Formula; Symmetry; Case; Theory; Remark; Result
(0001) face of alpha-quartz SiO2 bearing 9.7 geminal silanols per square nanometer; -; "etch step (*O)Si(OH)3 + HF(g) → *OH + SiF(OH)3(g) (HF breaking the last Si-O back bond; once the site has reacted with 1 H2O), 1.44 nm² slab model"; rev-vdW-DF2//r2SCAN+rVV10; r2SCAN+rVV10 missed its lab check on barriers; "activation energy E_a with respect to the adsorbed reactant state 1.09 eV; ΔE‡ measured from the separated reactants 0.80 eV; activation energy of the reverse reaction starting from the adsorbed products 1.59 eV; overall energy barrier (largest increase from any state to a subsequent one, including desorption) 1.16 eV"
ScRuSi; Pnma; single-crystalline, (100) top surface, I ∥ [010], specularity parameter p = 0 at all surfaces; r2SCAN + a Boltzmann size-effect model; "not checked against measurements; its bulk resistivity comes from a calculation that missed its lab check"; "resistivity of a 5 nm wide square wire at 295 K 57.9 micro-ohm cm; resistivity of a 10 nm wide square wire at 295 K 51.1 micro-ohm cm; resistivity of a 20 nm wide square wire at 295 K 47.9 micro-ohm cm"
amorphous InGaZnO4 quenched at 270 K/ps; -; "O atom (bonded to 2 In and 1 Ga; 3.63 Å from the defect) at an O vacancy holding two H (charge 0; as two H on metals; the missing O was bonded to 2 In and 2 Ga; nearest metals Ga at 1.8 Å, In at 2.1 Å, Ga at 2.4 Å, In at 2.5 Å and In at 3.6 Å)"; LAK on r2SCAN geometries; "such values missed their lab check; a learned potential made the glass"; ¹⁷O quadrupole coupling constant (C_Q) 4.66 MHz
amorphous Si2N2O with 1.7 NH2, 3.4 OH and 3.4 NH per nm²; -; reaction Ru(tmm)(CO)3 → Ru(tmm)(CO)2* + CO (Ru(tmm)(CO)3 = tricarbonyl(trimethylenemethane)ruthenium), 1.18 nm² cell, gas at 10 Pa; transition-state theory on optB88-vdW//r2SCAN+rVV10; "not checked against measurements; its edge-sharing tetrahedra may be unusually reactive; one patch of a glass that a learned potential made; the slab has a lower form; with estimated vibrations"; "E_A (Arrhenius) for volatile product desorption at 250 °C 0.24 eV; log10 of the first-order rate constant for desorption of the gaseous product in s⁻¹ at 250 °C 11.1"